DFT results

compound  space group  system  functional  remark  apparent a-axis diffusion activation energy at 300 °C, Ti antisite–vacancy complex mechanism, formation plus migration [eV]
titanium monosilicide (TiSi)  No. 62  0.2 at% Si above stoichiometry  r2SCAN + dilute-defect thermodynamics  this method missed its lab check on diffusion in compounds; a lower path may exist; uses lower magnetic states in which it wasn't relaxed  13.51